We ran HSE06 hybrid DFT on GaN (wurtzite), Mg content 12.5% and W content 4.17% of cation sites (fully relaxed, single Ga₄₀Mg₆W₂N₄₈ SQS) (remark: the same calculation in r2SCAN+rVV10 missed its lab check) and found that its optical permittivity perpendicular to c is 5.19 and its optical permittivity along c is 5.41.
We ran HSE06 hybrid DFT on wurtzite GaN with Cr on 4.17% of the cation sites (stress-free, one quasi-random Ga46Cr2N48 cell) (remark: the same calculation in r2SCAN+rVV10 missed its lab check) and found that its optical permittivity perpendicular to c is 5.23 and its optical permittivity along c is 5.35.